formula; case; functional; remark; result
w-ZnS:Cd with Cd at 50% of cation sites; relaxed lattice parameters and positions (zero stress), one Zn₂₄Cd₂₄S₄₈ SQS, no configurational averaging; r2SCAN+rVV10; -; "volume per cation site 44.04 Å³; c/a ratio 1.634; mean internal parameter u 0.3753"
layered hexagonal (held flat) AlN with Zn on 8.33% of the cation sites and Zr on 8.33% of the cation sites; clamped to the wurtzite phase's (0001) plane at +1% biaxial strain, one quasi-random Al40Zn4Zr4N48 cell; r2SCAN+rVV10; -; "volume per cation site 19.84 Å³; c/a ratio 1.403; mean in-plane stress (positive if tensile) -21.5 GPa"
lutetium-doped Hf₀.₅Zr₀.₅O₂ in the polar Pca2_1 phase, Lu on 6.25% of cation sites with compensating V_O on 1.56% of O sites; (001) film with εxx = εyy = -2% in the film plane, one Hf₁₅Zr₁₅Lu₂O₆₃ SQS supercell, all polar units switched together via the tetragonal phase; r2SCAN+rVV10; -; "volume per cation site (at the transition state) 32.81 Å³; calculated band gap (at the transition state) 4.2 eV"
wurtzite ZnS with Mg on 41.7% of the cation sites; stress-free, one quasi-random Zn28Mg20S48 cell, uniform polarization reversal through the layered hexagonal structure; r2SCAN+rVV10; -; "volume per cation site (at the transition state) 39.95 Å³; c/a ratio (at the transition state) 1.351; calculated band gap (at the transition state) 2.2 eV"
substoichiometric polar Pca2_1 ZrO₂ with uncompensated oxygen vacancies occupying 3.12% of the O sublattice; Zr₃₂O₆₂ supercell of a (001) film at +2% biaxial strain, uniform switching path through Pbcm with oxygen crossing the cation planes; r2SCAN+rVV10; -; "volume per cation site (at the transition state) 33.19 Å³; calculated band gap (at the transition state) 1.6 eV"
wurtzite Zn0.67Mg0.33O with In on 12.5% of the cation sites and compensating vacancies on 6.25% of the cation sites; stress-free, one quasi-random Zn23Mg16In6O48 cell, uniform polarization reversal through the layered hexagonal structure; r2SCAN+rVV10; -; "volume per cation site (at the transition state) 23.31 Å³; c/a ratio (at the transition state) 1.318; calculated band gap (at the transition state) 1.6 eV"
Mg/Hf co-doped zinc-blende Al₀.₆₇Sc₀.₃₃N (4.17% Mg and 4.17% Hf, as fractions of cation sites); relaxed lattice parameters and positions (zero stress), one Al₂₈Sc₁₆Hf₂Mg₂N₄₈ SQS, no configurational averaging; r2SCAN+rVV10; -; volume per cation site 23.82 Å³
GaN (wurtzite), Ca content 16.7% and Hf content 16.7% of cation sites; film orientation (0001), biaxial strain -2%, one Ga₃₂Ca₈Hf₈N₄₈ SQS, switching path: uniform, via layered hexagonal; r2SCAN+rVV10; -; "volume per cation site (at the transition state) 25.09 Å³; c/a ratio (at the transition state) 1.641; calculated band gap (at the transition state) 1.8 eV"
polar orthorhombic (Pca21) HfO2 with N on 3.12% of the anion sites and compensating vacancies on 1.56% of the O sites; (001) film at -2% biaxial strain, Hf32O61N2 cell, uniform polarization reversal with oxygen crossing the cation planes, through Pbcm; r2SCAN+rVV10; -; "volume per cation site (at the transition state) 32.24 Å³; calculated band gap (at the transition state) 3.4 eV"
zinc-doped ZrO₂ in the polar Pca2_1 phase, Zn on 3.12% of cation sites with compensating V_O on 1.56% of O sites; (001) thin film, in-plane biaxial strain 0%, one Zr₃₁ZnO₆₃ quasirandom supercell, homogeneous ferroelectric switching along the polar/spacer layer-exchange path; r2SCAN+rVV10; -; "volume per cation site (at the transition state) 33.96 Å³; calculated band gap (at the transition state) 4.2 eV"
layered hexagonal AlN co-doped with 4.17 cat% Be and 4.17 cat% Ge, held flat; relaxed lattice parameters and positions (zero stress), one Al₄₄Be₂Ge₂N₄₈ SQS, no configurational averaging; r2SCAN+rVV10; -; "volume per cation site 19.31 Å³; c/a ratio 1.274"
wurtzite GaN with Mg on 16.7% of the cation sites and Hf on 16.7% of the cation sites; (0001) film at -2% biaxial strain, one quasi-random Ga32Mg8Hf8N48 cell, uniform polarization reversal through the layered hexagonal structure; r2SCAN+rVV10; -; "volume per cation site (at the transition state) 22.82 Å³; c/a ratio (at the transition state) 1.589; calculated band gap (at the transition state) 1.9 eV"
calcium-doped ZrO₂ in the polar Pca2_1 phase, Ca on 6.25% of cation sites with compensating V_O on 3.12% of O sites; (111) film, 0% biaxial strain, Zr₃₀Ca₂O₆₂ SQS cell, homogeneous polarization switching via Pbcm with O crossing the cation planes; r2SCAN+rVV10; the polar phase is strongly distorted; "volume per cation site (at the transition state) 33.64 Å³; calculated band gap (at the transition state) 3.7 eV"
Sr-doped polar orthorhombic (Pca2_1) ZrO₂ with Sr on 3.12% of cation sites, compensating vacancies on 1.56% and uncompensated vacancies on 1.56% of the O sites; relaxed lattice parameters and positions (zero stress), one Zr₃₁SrO₆₂ SQS, no configurational averaging; r2SCAN+rVV10; -; "volume per cation site 34.06 Å³; mean polar displacement of the anions from their fluorite sites 0.282 Å"
Y-doped antipolar orthorhombic Pbca HfO₂ with 6.25% Y on the cation sites and 1.56% charge-compensating O vacancies on the O sites; epitaxial constraint: polar phase (111), biaxial strain +1%, orientation of lowest energy for this phase, 1 SQS, Hf₃₀Y₂O₆₃; r2SCAN+rVV10; -; "volume per cation site 33.78 Å³; mean in-plane stress (positive if tensile) 4.3 GPa"
Pca2_1 Hf₀.₅Zr₀.₅O₂:(La,Ce) with 6.25% La and 3.12% Ce on the cation sublattice and 1.56% charge-compensating V_O on the O sublattice; zero stress, one Zr₁₅Hf₁₄La₂CeO₆₃ SQS supercell, coherent switching, oxygen moving across the cation planes, Pbcm pathway; r2SCAN+rVV10; -; "volume per cation site (at the transition state) 33.72 Å³; calculated band gap (at the transition state) 2.1 eV"